We ran DD-PBE0 on HSE06 geometries on the Zr_Hf–Nb_Hf complex in monoclinic hafnium(IV) oxide (space group P21/c) (charge 0, spin 1/2, about C1 symmetry, nucleus: Nb with 7 O at 2.00 to 2.26 Å, part of the defect and with the most spin) (remark: not checked against measurements) and found that its ⁹³Nb quadrupole coupling constant e²Qq/h is 122 MHz.
We ran rev-vdW-DF2 on the band of the symmetric C-H stretch of CH3 bonded to Al and Rh (one mode per cell) at the reacting site before the step Cl* + AlMe2* → AlMe2Cl (earlier: AlMe2Cl monomer dissociates at its bond to Cl) on bare Rh(111) (1.0 nm² cell) (remark: such values missed their lab check in r2SCAN+rVV10) and found that its harm. freq. is 2873 cm^-1.
We ran r²SCAN+rVV10//rev-vdW-DF2 on Al(CH3)2I adsorbed on η2-CuAl(001) terminated by Al and Cu (axes b < c < a) (remark: the same calculation in rev-vdW-DF2 missed its lab check on binding energies) and found that its harmonic Gibbs free energy of adsorption at 10 Pa and 200 °C is -0.47 eV, its harmonic Gibbs free energy of adsorption at 10 Pa and 300 °C is -0.18 eV and its harmonic Gibbs free energy of adsorption at 10 Pa and 400 °C is 0.10 eV.
When a vacuum-separated Hf0.5Zr0.5O2 (-111) slab containing 6 cation layers and constructed from the monoclinic structure (space group P21/c) (Hf and Zr in alternate planes, bare, doped with 2 Dy for Hf and 1 O vacancy per 44 Å² cell, dopants in the outermost cation layer) is calculated with r²SCAN+rVV10 (remark: not checked against measurements), the average ECN of Dy is 5.45, the mean distance from Dy to its bonded neighbours is 2.250 angstrom, the average net Bader charge per Dy atom is 2.11 e, the distance between the two closest Dy atoms is 3.50 angstrom, the separation of the closest Dy–V_O pair is 2.13 angstrom and the mean change of the bond vectors well away from the dopants is 0.01 angstrom.
When an ordered monolayer of the thiol C10H5F17S (R-SH → RS* + ½ H2, R = 1H,1H,2H,2H-perfluorodecyl) on bare CoSi2(111), ending in a Si-Co-Si trilayer (2.73 molecules per nm², 1 per cell) is calculated with optB88-vdW on rev-vdW-DF2 geometries (remark: this kind of calculation missed its lab check; such changes were mostly too negative; noisy by about 0.05 eV), the ΔWF upon coating is -0.16 eV.
We ran RPBE//rev-vdW-DF2 on AlH3(N(CH3)3) adsorbed on Al-terminated D023-ZrAl3(110) (remark: the same calculation in rev-vdW-DF2 missed its lab check; some starts fell apart, so it may be short-lived) and found that its adsorption energy E_ads (negative = bound) is -0.90 eV and its ΔEf [Al(s), CH4(g), NH3(g), H2(g) reference] is 2.47 eV.
When the aqueous cleavage of the Si-H bond of SiH(GeH3)2-H (a cluster model of SiGe) by water (helped by NH3) (3 further explicit waters, etchant at 1 mol/L, associative path) is calculated with r²SCAN-D4/SMD//B3LYP-D4 (remark: this method missed its lab check; no saddle was found, so a constrained structure stands in for it), the Gibbs free energy of TS2 (Si–H bond cleavage) relative to the separated reactants at 25 °C is 93.4 kJ/mol.
When the etch step F(g) → F (on the site's own Ge), with the surface's Si-Si and Ge-F parted, and Si-F formed (the first reaction of F• near the Ge-Si back bond of (*Si)GeF3; once the site has reacted with 2 F2; Ge in place of the reacting Si atom) on (2×1) Si(100) with F on every dimer atom, one each (1.18 nm² cell) is calculated with HSE06-D3(BJ)//r²SCAN+rVV10 (remark: not checked against measurements), the energy of reaction, separated reactants to product is -3.35 eV.